DFT results

- CaPdBi, (100) film, about 11 Å thick (on the ordered crystal's own axes), with In for the outermost Bi: HSE06 average DOS within approximately ±0.2 eV of the Fermi level 0.350 states/eV per atom
- rhombohedral Bi₂AsTe (R-3m, no. 166), (10-10)-oriented surface, 6.5 Å thin film: HSE06 (remark: doubtful) average DOS within approximately ±0.2 eV of the Fermi level 0.365 states/eV per atom
- K2NiF4-type K₂CoF₄, (001)-oriented surface, 13.0 Å thin film: LDA average DOS within approximately ±0.2 eV of the Fermi level 0.645 states/eV per atom, spin polarisation near the Fermi level -97.73 %, maximum atom-resolved spin moment 2.628 Bohr magnetons
- orthorhombic CaCuIn₂ (Cmcm, no. 63): r2SCAN average DOS within approximately ±0.2 eV of the Fermi level 0.307 states/eV per atom